Computed values

Crystal, Space group, System, Theory, Remark, Result
double perovskite strontium gallium tantalate, "Fm-3m, cubic", "oxygen-site phosphorus, 1 out of 18", DFT (r2SCAN), doubtful: the cell's symmetry or starting geometry may have kept it from a lower structure, ΔE_sub 7.65 eV
CaSbO4, "P-1, triclinic", "(110) face, slab thickness = 11.4 Å", hybrid DFT (HSE06), -, calculated E_g (direct) 4.300 eV
Zn2HgSeTe2, "P3m1, trigonal", "neutral copper in an interstitial position, 36-atom cell, μ_i = μ_i(pure element)", DFT (r2SCAN), doubtful, E_form 1.54 eV
Sr2SeBr2, -, 2D sheet, DFT (r2SCAN), -, electron affinity χ 3.03 eV
Ga5As3Se3, Pmm2, -, PET-OMAD-S (machine-learned potential), -, atomic volume 23.7 Å³/atom
Nb2Ti2C3, "C2/m, monoclinic", -, hybrid DFT (HSE06), -, calculated band gap 0.00 eV
Cr2MnGeSe6, "R3, rhombohedral", "neutral selenium-site vacancy (site 2 of 2), 30-atom supercell", hybrid DFT (HSE06), -, M_tot per cell 31.67 Bohr magnetons; largest single-site spin moment (m_max) 4.376 Bohr magnetons
ZrCo2Si2, "I4/mmm, tetragonal", -, r2SCAN+rVV10, -, density of electronic states g(E) within roughly 0.4 eV on either side of the Fermi level 0.484 states/eV per atom
Zn4Cd2STeSe4, "Cm, monoclinic", -, PET-OMat-S (machine-learned potential), -, enthalpy of formation -0.63 eV per atom
Pd3PtNi6, Pm, -, hybrid DFT (HSE06), doubtful: it includes the strain energy of another functional's geometry, enthalpy of formation -0.24 eV per atom
GaZn3Ca2Ge4, "P-4m2, tetragonal", "neutral carbon in an interstitial position, 30-atom cell, μ_i = μ_i(pure element)", DFT (PBEsol), -, E_form 2.69 eV
AlV15, "Pm-3m, cubic", "neutral vanadium-site vacancy (site 1 of 4), 32-atom supercell", DFT-LDA, -, density of electronic states g(E) within roughly 0.4 eV on either side of the Fermi level 1.448 states/eV per atom